{"formula": "model SiOCH: methylated a-SiO2, 2.8 Si-CH3 nm⁻², 1.4 OH nm⁻²", "case": "reaction [C4H6O2]H* + RuO4 → [C4H6O2]ORuO2(OH)* at a full inhibitor layer of butanoic acid (bound by nPrCOOH + OH* → C4H7O2* + H2O; 0.7 per nm²), 1.45 nm² cell, gas at 10 Pa", "xc": "transition-state theory on rev-vdW-DF2//r²SCAN+rVV10", "remark": "not checked against measurements; one patch of a glass that a learned potential made; the product can fall back, so it assumes a further step that takes 1 s; the slab may have a lower form; with estimated vibrations", "log₁₀ of the net reaction rate per surface site (s⁻¹) at 150 °C, side reactions ignored": -6.7, "log₁₀ of the net reaction rate per surface site (s⁻¹) at 250 °C, side reactions ignored": -6.9, "log₁₀ of the net reaction rate per surface site (s⁻¹) at 350 °C, side reactions ignored": -7.8}